Crystal & Space group & Case & Theory & Remark & Result \\
\hline
Ge2S3Se & Cm & As substituting for Se, 1 in 6 & rVV10 & - & total magnetization of the cell 1 Bohr magnetons; maximum atom-resolved spin moment 0.415 Bohr magnetons \\
CoAuF$_{6}$ & - & Rh-on-Co substitution in a sheet, 1 out of 4 & r2SCAN & - & total magnetization of the cell 12 Bohr magnetons; maximum atom-resolved spin moment 3.003 Bohr magnetons \\
ZnMg$_{3}$O$_{4}$ & No. 215 & P-on-O substitution, 1 out of 16 & RS-DDH & - & total magnetization of the cell 1 Bohr magnetons \\
GeCr$_{2}$VSe$_{6}$ & No. 146 & neutral H interstitial, 40-site supercell & HSE03 & - & total magnetization of the cell 29.01 Bohr magnetons \\
Ga$_{2}$In$_{3}$N$_{5}$ & No. 8 & neutral vacancy on the In sublattice (site 1 of 3), 30-site supercell & PBEsol & doubtful: the moment doesn't fit the electron count, so bands are partly filled on this k-mesh & total magnetization of the cell 2.78 Bohr magnetons; maximum atom-resolved spin moment 0.507 Bohr magnetons \\
ZrNb3O6 & R-3 & Mo substituting for Nb, 1 in 12 & r²SCAN+D3(BJ)-ATM & - & total magnetization of the cell 1 Bohr magnetons; maximum atom-resolved spin moment 0.633 Bohr magnetons \\
V3Al & Pm-3n & Bi substituting for Al, 1 in 8 & PBEsol & doubtful & total magnetization of the cell 0.001 Bohr magnetons \\
Ge$_{3}$Si$_{3}$N$_{8}$ & No. 9 & neutral vacancy on the N sublattice (site 6 of 8), 28-site supercell & r2SCAN & - & total magnetization of the cell 1 Bohr magnetons; maximum atom-resolved spin moment 0.079 Bohr magnetons \\
Ag2CdSiS4 & Pmn21 & Sb substituting for Si, 1 in 4 & PBEsol+D3 & - & total magnetization of the cell 0.926 Bohr magnetons; maximum atom-resolved spin moment 0.227 Bohr magnetons \\
Sr$_{2}$TeBr$_{2}$ & No. 166 & neutral H interstitial, 35-site supercell & BLYP+D3 & - & total magnetization of the cell 1 Bohr magnetons; maximum atom-resolved spin moment 0.394 Bohr magnetons \\
BiMgBaH & No. 156 & neutral vacancy on the H sublattice, 32-site supercell & PBEsol & - & total magnetization of the cell 1 Bohr magnetons; maximum atom-resolved spin moment 0.105 Bohr magnetons \\
KGaCr2O8 & C2/m & neutral O vacancy (site 1 of 3), 36-atom cell & PBEsol & - & total magnetization of the cell 2 Bohr magnetons \\
Ga$_{3}$In$_{5}$Te$_{4}$Se$_{4}$ & No. 156 & P-on-Se substitution (site 2 of 4), 1 out of 12 & HSE06+D3(BJ) & - & total magnetization of the cell 1 Bohr magnetons; maximum atom-resolved spin moment 0.294 Bohr magnetons \\
TaZrSr$_{2}$O$_{6}$ & No. 2 & vanadium-on-Ta substitution, 1 out of 4 & HSE12s & - & total magnetization of the cell 2.228 Bohr magnetons; maximum atom-resolved spin moment 2.250 Bohr magnetons \\
AlGaTeS & No. 156 & Bi-on-Te substitution, 1 out of 9 & r²SCAN+D3(BJ) & doubtful: the moment doesn't fit the electron count, so bands are partly filled on this k-mesh & total magnetization of the cell 0.556 Bohr magnetons; maximum atom-resolved spin moment 0.101 Bohr magnetons \\
chalcopyrite AlCuTe$_{2}$ & - & Hf-on-Al substitution, dopant: Hf, 25% & optB86b-vdW+U & - & total magnetization of the cell 0.955 Bohr magnetons; maximum atom-resolved spin moment 0.502 Bohr magnetons \\
LuLiSTe & No. 156 & Cl-on-Te substitution, 1 out of 9 & r2SCAN & doubtful: the moment doesn't fit the electron count, so bands are partly filled on this k-mesh & total magnetization of the cell 0.746 Bohr magnetons; maximum atom-resolved spin moment 0.035 Bohr magnetons \\
Ta$_{6}$BaO$_{16}$ & No. 38 & P-on-O substitution (site 10 of 10), dopant: P, 6.25% & LDA & - & total magnetization of the cell 0.999 Bohr magnetons; maximum atom-resolved spin moment 0.313 Bohr magnetons \\
Al$_{3}$Sc$_{2}$N$_{5}$ & No. 44 & neutral vacancy on the Sc sublattice, 50-site supercell & r²SCAN+D3(BJ)-ATM & - & total magnetization of the cell 3 Bohr magnetons; maximum atom-resolved spin moment 0.636 Bohr magnetons \\
Al$_{2}$ScN$_{3}$ & No. 187 & Co-on-Al substitution (site 1 of 3), 1 out of 12 & BEEF-vdW & - & total magnetization of the cell 2.001 Bohr magnetons; maximum atom-resolved spin moment 1.529 Bohr magnetons \\
Cu$_{2}$MgSiS$_{4}$ & No. 31 & Ga-on-Mg substitution, 1 out of 4 & r2SCAN & - & total magnetization of the cell 1 Bohr magnetons; maximum atom-resolved spin moment 0.247 Bohr magnetons \\
Ga$_{3}$In$_{5}$P$_{5}$Sb$_{3}$ & No. 1 & Ru-on-Ga substitution (site 2 of 3), 1 out of 6 & r²SCAN+D3(BJ) & doubtful: the moment doesn't fit the electron count, so bands are partly filled on this k-mesh & total magnetization of the cell 0.889 Bohr magnetons; maximum atom-resolved spin moment 0.398 Bohr magnetons \\
ZrS$_{3}$ & No. 11 & Bi-on-Zr substitution, 1 out of 8 & LDA & doubtful: the moment doesn't fit the electron count, so bands are partly filled on this k-mesh & total magnetization of the cell 0.898 Bohr magnetons; maximum atom-resolved spin moment 0.100 Bohr magnetons \\
GaNbF$_{6}$ & No. 148 & Zr-on-Nb substitution, 1 out of 4 & mBEEF & doubtful & total magnetization of the cell 1 Bohr magnetons \\
HfTeHI & No. 160 & neutral vacancy on the I sublattice, 28-site supercell & rVV10 & doubtful: the moment doesn't fit the electron count, so bands are partly filled on this k-mesh & total magnetization of the cell 0.847 Bohr magnetons; maximum atom-resolved spin moment 0.044 Bohr magnetons \\
perovskite InLaO$_{3}$ & - & P-on-O substitution (4-fold site), 1 out of 24 & r²SCAN+D3(BJ)-ATM & - & total magnetization of the cell 1 Bohr magnetons; maximum atom-resolved spin moment 0.464 Bohr magnetons \\
hexagonal Ga$_{2}$S$_{3}$ & - & As-on-S substitution (site 1 of 3), 1 out of 18 & r2SCAN & - & total magnetization of the cell 1 Bohr magnetons; maximum atom-resolved spin moment 0.349 Bohr magnetons \\
W3MoS4Se2Te2 & P3m1 & As substituting for S (site 4 of 4), 1 in 16 & HSE06+D3(BJ) & doubtful & total magnetization of the cell 0.500 Bohr magnetons; maximum atom-resolved spin moment 0.094 Bohr magnetons \\
Al$_{3}$In$_{5}$As$_{8}$ & No. 6 & neutral vacancy on the In sublattice (site 2 of 5), 32-site supercell & LDA & doubtful: the moment doesn't fit the electron count, so bands are partly filled on this k-mesh & total magnetization of the cell 0.672 Bohr magnetons; maximum atom-resolved spin moment 0.173 Bohr magnetons \\
Al$_{2}$CaO$_{4}$ & No. 11 & Bi-on-Ca substitution, 1 out of 4 & PBEsol & - & total magnetization of the cell 1 Bohr magnetons; maximum atom-resolved spin moment 0.181 Bohr magnetons \\
Hg$_{2}$CdSeTe$_{2}$ & No. 119 & vanadium-on-Cd substitution, 1 out of 5 & r²SCAN+D3(BJ)-ATM & doubtful: the moment doesn't fit the electron count, so bands are partly filled on this k-mesh & total magnetization of the cell 2.75 Bohr magnetons; maximum atom-resolved spin moment 2.458 Bohr magnetons \\
InK$_{3}$Cl$_{6}$ & No. 148 & neutral Cu interstitial, 30-site supercell & PBEsol+D3(BJ) & - & total magnetization of the cell 1 Bohr magnetons; maximum atom-resolved spin moment 0.192 Bohr magnetons \\